Calculations on P substituting for S in Pd4S (space group P-421c) (1 in 8) with r2SCAN meta-GGA yield a length of lattice vector a of 5.147 Å, a c of 5.613 Å, an average nearest-neighbor distance at the 8-coordinate dopant site of 2.381 Å and a volumetric strain based on volume per atom of -0.147 %. With GGA-PBEsol, we obtain for a B-for-C substitution (B(C)) (next to 4 Si) in C3Si2 (space group R-3m) (16.7% B) a length of lattice vector a of 3.000 Å, a c of 38.00 Å, an average nearest-neighbor distance at the 4-coordinate dopant site of 1.957 Å and a volumetric strain based on volume per atom of 3.551 %. Calculations on GeSi2N4 (space group Cc) with GGA-PBEsol yield a length of lattice vector a of 6.560 Å, a length of lattice vector b of 9.364 Å, a c of 5.705 Å and an interaxial angle β in the conventional cell of 125.0 degrees. Calculations on an As-for-Ge substitution (As(Ge)) in Ge2Ru2Th (space group I4/mmm) (1 in 10) with r2SCAN meta-GGA yield a length of lattice vector a of 4.279 Å, a c of 9.950 Å, an average nearest-neighbor distance at the 5-coordinate dopant site of 2.470 Å and a volumetric strain based on volume per atom of -0.045 %. Calculations on a Zn-for-Ga substitution (Zn(Ga)) in monoclinic AlGaO3 (1 in 6) with GGA-PBEsol yield a length of lattice vector a of 12.18 Å, a length of lattice vector b of 3.002 Å, a c of 5.721 Å, an average nearest-neighbor distance at the 6-coordinate dopant site of 2.071 Å and a volumetric strain based on volume per atom of 0.807 %. Calculations on Ag2AuSn (space group P3m1) with GGA-PBEsol yield a length of lattice vector a of 3.029 Å and a c of 9.469 Å. Calculations on BCoFe (space group Fmmm) with GGA-PBE yield a length of lattice vector a of 4.185 Å, a length of lattice vector b of 7.030 Å and a c of 7.207 Å. Calculations on a Zn-for-Al substitution (Zn(Al)) (site 3 of 4) in ordered Ga0.5Al0.5P (space group Pm) (12.5% Zn) with GGA-PBEsol yield a length of lattice vector a of 7.666 Å, a length of lattice vector b of 3.849 Å, a c of 10.96 Å, an average nearest-neighbor distance at the 4-coordinate dopant site of 2.345 Å and a volumetric strain based on volume per atom of -0.369 %. Calculations on an I-for-Te substitution (I(Te)) (site 3 of 5) in Hf3S5Te5Zr2 (space group P3m1) (6.67% I) with PBE+D3(BJ) yield a length of lattice vector a of 3.737 Å, a c of 31.20 Å, an average nearest-neighbor distance at the 3-coordinate dopant site of 2.956 Å and a volumetric strain based on volume per atom of 0.192 %. Calculations on MoN2Ti (space group P-6) with GGA-PBE yield a length of lattice vector a of 5.088 Å and a c of 5.668 Å. Calculations on AlCdGaSe4 (space group C2) with r2SCAN meta-GGA yield a length of lattice vector a of 8.238 Å, a length of lattice vector b of 10.74 Å, a c of 5.826 Å, a crystal density of 4.781 g/cm3, a mean NN distance of 2.441 Å and a mean separation ⟨d⟩ between gallium and its 4 closest neighbors of 2.422 Å. With GGA-PBE, we obtain for ClINaRb (space group P4mm) a length of lattice vector a of 4.564 Å, a c of 7.561 Å, a crystal density of 2.854 g/cm3, a mean NN distance of 2.983 Å and a smallest interatomic separation of 2.687 Å. With GGA-PBE, we obtain for CuGaSSe (space group I2_12_12_1) a length of lattice vector a of 5.517 Å, a length of lattice vector b of 5.555 Å and a c of 10.99 Å. Calculations on Te substituting for Cl in matlockite-type SrFCl (space group P4/nmm) (1 in 8) with r2SCAN meta-GGA yield a length of lattice vector a of 4.154 Å, a c of 7.231 Å, an average nearest-neighbor distance at the 13-coordinate dopant site of 3.441 Å and a volumetric strain based on volume per atom of 4.889 %. Calculations on ordered Mg0.8Cd0.2S (space group I-4m2) with GGA-PBEsol yield a length of lattice vector a of 4.029 Å, a c of 28.29 Å, a crystal density of 2.675 g/cm3, a mean NN distance of 2.453 Å and a smallest interatomic separation of 2.442 Å. With PBE+D3(BJ), we obtain for SSe5Ti2Zr (space group P3m1) a length of lattice vector a of 3.557 Å and a c of 17.55 Å.